BaCoAuP in P4/nmm, (100) facet, 5.7 Å film by BEEF-vdW → magnetic moment 0.0 μB/atom
EuFCl in P4/nmm, (100) surface, 6.0 Å film by HSE06 → magnetic moment 2.3 μB/atom
Nb4CrN5 in I4/m by OFR2 → magnetic moment 0.3 μB/atom
PrZnSbO in P4/nmm by r²SCAN (remark: doubtful: the cell isn't fully relaxed) → magnetic moment 0.5 μB/atom
Cs2FeH4 in I4/mmm by LDA → magnetic moment 0.3 μB/atom
NiC4N2H8O4 in C2/m, sheet, 1 layer by r2SCAN+rVV10 → magnetic moment 0.1 μB/atom
BaCuCrAs2 in I-4m2, (100) surface, 8.1 Å film by WC → magnetic moment 0.6 μB/atom
MnGaGe in I4/mmm, (001) facet, 23.0 Å film by r²SCAN → magnetic moment 1.1 μB/atom
Mn3Ga in P6_3/mmc, (10-10) facet, 4.4 Å film by r²SCAN (remark: not the ground state; doubtful: the cells may be in different spin or electronic states, so their differences needn't come from the stated change) → magnetic moment 2.4 μB/atom
Mn8CN in Fm-3m by BEEF-vdW → magnetic moment 2.1 μB/atom
Cr4AuGaC2 in P-6m2, (11-20) facet, 7.1 Å film by PBEsol → magnetic moment 0.5 μB/atom
FeCo3Ni3 in R3m, (11-20) surface, 3.7 Å film by r²SCAN → magnetic moment 1.7 μB/atom
Fe2Co3Ni4 in C2/m, (001) facet, 10.5 Å film by HISS (remark: doubtful: the run may have ended in a false, metastable or unconverged electronic or spin state) → magnetic moment 1.7 μB/atom
Ni3In in P63/mmc, (0001) surface, 6.2 Å film by HSE06 → magnetic moment 0.5 μB/atom
Fe4Pt2Pd3 in C2/m, (001) facet, 15.3 Å film by PBEsol → magnetic moment 1.5 μB/atom
BaLaFeO4 in I4mm, (100) surface, 7.5 Å film by PBEsol → magnetic moment 0.6 μB/atom